{"formula": "PdNi7 intermetallic", "sg": "#10", "case": "(001) plane strained biaxially by +1.5%", "xc": "PBEsol", "cell parameter a [Å]": 4.371, "cell length b [Å]": 2.555, "c [Å]": 8.171, "mass density [g/cm^3]": 9.582, "mean NN distance [Å]": 2.450, "minimum distance from Pd to its nearest neighbors [Å]": 2.531}
{"formula": "RbN2", "sg": "I4/mmm", "case": "-1.5% biaxial strain in the (100) plane", "xc": "PET-OMat-S (machine-learned potential)", "remark": "without LO-TO splitting", "maximum zone-center phonon frequency (no LO-TO splitting) [1/cm]": 1955}
{"formula": "magnesium cadmium tin selenide Mg2CdSnSe4", "sg": "#25", "xc": "SCAN", "remark": "doubtful: the gap is so narrow that the bands may be crossed or inverted", "computed direct band gap [eV]": 0.070}
{"formula": "Au3Cu5Sn8 intermetallic", "sg": "#6", "case": "+3% [001] uniaxial strain", "xc": "PBEsol", "longest Au–neighbour distance in the first coordination sphere [Å]": 2.905, "mean lateral strain ε_lat [%]": -0.782}
{"formula": "bismuth indium oxide BiIn3O6", "sg": "#146", "xc": "PBE", "volume per atom [Å³ per atom]": 14.1}
{"formula": "tetragonal BaO2", "xc": "HSE06@PBE", "computed direct band gap [eV]": 3.898}
{"formula": "strontium hafnium zirconium oxide Sr2HfZrO6", "sg": "#87", "case": "(001) plane strained biaxially by +0.8%", "xc": "r2SCAN", "electron effective mass [m_e]": 0.66}
{"formula": "hafnium tungsten oxide HfWO5", "sg": "#6", "case": "under biaxial strain of -3% in the (010) plane, other dimensions fixed", "xc": "PET-OMat-S (machine-learned potential)", "strain energy per atom [meV atom⁻¹]": 33.72, "average in-plane normal stress (+ tensile, − compressive) [GPa]": -12.82}
{"formula": "Hf2CN", "sg": "R-3m", "xc": "PBE", "density of states within about 0.2 eV of the Fermi energy [states/eV per atom]": 0.226, "mean carrier speed at the Fermi energy [10⁵ m/s]": 8.865}
{"formula": "Sb2GaPAs2", "sg": "#44", "xc": "PET-OMat-S (machine-learned potential)", "formation enthalpy [eV per atom]": 0.15}
{"formula": "barium strontium tin oxide Ba2SrSn3O9", "sg": "#123", "case": "in the Ba2SrTi3O9 lattice", "xc": "r2SCAN", "mean NN distance [Å]": 2.143, "average of the 6 shortest interatomic distances from the Sn site [Å]": 1.985}
{"formula": "V2SSe2", "sg": "#164", "case": "3 GPa", "xc": "LDA", "net magnetic moment μ [μB per atom]": 0.00}
{"formula": "barium strontium zirconium oxide BaSrZr2O6", "sg": "#225", "case": "(111) plane strained biaxially by +1.6%", "xc": "PBEsol", "volume per atom [Å³ per atom]": 14.7}
{"formula": "Fe2CoNi2", "sg": "R-3m", "xc": "MEAM (force field)", "frequency of the lowest Γ-point optical mode (negative values denote imaginary frequencies) [1/cm]": 79.08}
{"formula": "LaLuSi2O7", "sg": "#5", "case": "+4.5% shear deformation between [100] and [010]", "xc": "r2SCAN", "strain energy per atom [meV atom⁻¹]": 4.024, "shear stress τ [GPa]": 2.150}
{"formula": "scandium gold germanide ScAuGe", "sg": "#186", "case": "5 GPa", "xc": "PBE+SOC", "remark": "doubtful", "density of states within about 0.2 eV of the Fermi energy [states/eV per atom]": 0.179}